Computed values

Within rev-vdW-DF2//r2SCAN+rVV10, the reaction MoO2Cl2 → MoO2Cl* + Cl* (with one of the surface's O pulled off it and onto the Mo in the product's settled form) on amorphous HfO<sub>2</sub> with a surface F density of 6.7 nm⁻² (surface cell area 1.19 nm²) (remark: r2SCAN+rVV10 missed its lab check on barriers; includes a rearrangement of the surface; one patch of a glass that a learned potential made; the slab has a lower form) is found to have an E<sub>TS</sub> − E<sub>IS</sub>, with the adsorbed state as initial state (IS) of 0.59 eV.